formula; case; theory; remark; result
α-cristobalite SiO2(101) with 4.9 single silanols per nm²; "band of the torsion of OH bonded to Si (the lower in wavenumber of 2 such; one mode per cell) at the reacting site after the step O-SiMe3* + SiH2(NEt2)2 → O-SiH2(NEt2)* + SiMe3(NEt2) (earlier: SiMe3(NMe2) binds at O-H and loses NMe2 as HNMe2), 1.6 nm² cell"; r²SCAN+rVV10; "not checked against measurements; the product may have lower forms"; infrared intensity (per cell, field normal to the surface) 0.1 km/mol
hydroxylated monoclinic HfO2(-111), with 2.3 terminal OH and 2.3 bridging OH per nm²; "band of the Al-C stretch of CH3 bonded to Al and Hf (mixed with the Al-O stretch of OH bonded to Al and Hf; one mode per cell) at the reacting site after the step O-H* + AlMe3 → O-AlMe2* + CH4, 1.3 nm² cell"; rev-vdW-DF2; "not checked against measurements; the product may have lower forms"; infrared intensity (per cell, field normal to the surface) 0.5 km/mol
uncovered (110) face of molybdenum; "band of the umbrella of CH3 bonded to Mo and Si (mixed with the antisymmetric deformation of CH3 bonded to Mo and Si; 3 modes per cell) at the reacting site before the step Cl* + SiMe3* → SiMe3Cl (earlier: SiMe3Cl dissociates at its bond to Cl), A_cell = 1.1 nm²"; r²SCAN+rVV10; not checked against measurements; infrared intensity (per cell, field normal to the surface) 2.7 km/mol
β-Si3N4(0001) functionalized with NH2 at 6.0/nm² and NH at 6.0/nm²; "band of the rock of CH3 bonded to N (the 2nd highest in wavenumber of 3 such; one mode per cell) at the reacting site after the step N-H* + Mo(NtBu)2(NMe2)2 → N-Mo(NtBu)2(NMe2)* + HNMe2, A_cell = 1.5 nm²"; DFT (PBEsol); "not checked against measurements; the product may have lower forms; rough, from few k-points"; infrared intensity (per cell, summed over both in-plane directions) 36 km/mol
hydroxylated α-Al2O3(0001), with 15.3 bridging OH per nm²; "band of the twist of CH2 bonded to two C (mixed with the rock of CH3 bonded to C; one mode per cell) at the reacting site after the step O-H* + Ru(EtCp)2 → O-Ru(EtCp)* + EtCpH, 1.4 nm² cell"; DFT (PBEsol); "not checked against measurements; the product may have lower forms"; infrared intensity (per cell, field normal to the surface) 0.4 km/mol
hydroxylated hexagonal La2O3(0001), with 10.0 OH per nm²; "band of the O-H stretch of OH bonded to three La (the higher in wavenumber of 2 such; one mode per cell) at the reacting site before the step O-H* + O-HfCl3* → (O)2HfCl2* + HCl (earlier: HfCl4 binds at O-H and loses Cl as HCl), 1.2 nm² cell"; DFT (PBEsol); "not checked against measurements; one of several forms of this termination"; infrared intensity (per cell, field normal to the surface) 12 km/mol
Si(110) slab with H atoms on the remaining surface sites; band of the antisymmetric deformation of SiH3 bonded to Si (2 modes per cell) at the reacting site after the step SiH3CH3(g) → SiH3* + CH3* (at two bonded surface atoms (bare Si and bare Si)), A_cell = 1.3 nm²; DFT (PBEsol); "not checked against measurements; the product may have lower forms"; infrared intensity (per cell, field normal to the surface) 3.4 km/mol
fully passivated Ge(100)-2×1 with one OH on each dimer atom along one side of the row and one H on each along the other; band of the O-H stretch of OH bonded to Ge (one mode per cell) at the reacting site after the step O-H* + HfCl4 → O-HfCl3* + HCl, A_cell = 1.3 nm²; r²SCAN+rVV10; "not checked against measurements; the product may have lower forms"; infrared intensity (per cell, field normal to the surface) 20 km/mol
uncovered (0001) face of ruthenium; "band of the rock of CH3 bonded to Si (mixed with the rock of CH3 bonded to Ru and Si; the higher in wavenumber of 2 such; one mode per cell) at the reacting site before the step SiMe3* → SiMe2* + Me* (earlier: SiMe3(NMe2) dissociates at its bond to NMe2), A_cell = 1.0 nm²"; r²SCAN+rVV10; not checked against measurements; infrared intensity (per cell, field normal to the surface) 0.1 km/mol
bare monoclinic ZrO2(-111); band of the symmetric C-H stretch of CH3 bonded to Si (3 modes per cell) at the reacting site after the step SiMe3(NMe2) → SiMe3* + NMe2*, 1.3 nm² cell; DFT (PBEsol); "not checked against measurements; the product may have lower forms"; infrared intensity (per cell, field normal to the surface) 1.6 km/mol
bare Cu(111); band of the symmetric Mo-Cl stretch of Cl bonded to Cu and Mo (one mode per cell) at the reacting site after the step MoOCl4 → MoOCl3* + Cl*, 0.9 nm² cell; r²SCAN+rVV10; "not checked against measurements; the product may have lower forms"; infrared intensity (per cell, field normal to the surface) 1.8 km/mol
a-InGaZnO4 surface at a coverage of 6.9 OH/nm²; "band of the bend of OH bonded to Al and In (mixed with the bend of OH bonded to Ga and In; the higher in wavenumber of 2 such; one mode per cell) at the reacting site after the step O-H* + O-AlCl2* → (O)2AlCl* + HCl (earlier: AlCl3 monomer binds at O-H and loses Cl as HCl), A_cell = 1.2 nm²"; r²SCAN+rVV10; "not checked against measurements; one small patch, and a learned potential made the glass; other bonds also changed, which the equation doesn't show; the product may have lower forms"; infrared intensity (per cell, field normal to the surface) 19 km/mol
uncovered (110) face of tungsten; "band of the C-C stretch of CH bonded to two C and W (mixed with the bend of CH bonded to two C and W; bend of CH bonded to two C and two W; the 3rd highest in wavenumber of 3 such; one mode per cell) at the reacting site after the step aniline → NHPh* + H* (aniline dissociates at a bond to H), A_cell = 1.1 nm²"; DFT (PBEsol); "not checked against measurements; the product may have lower forms"; infrared intensity (per cell, field normal to the surface) 1.2 km/mol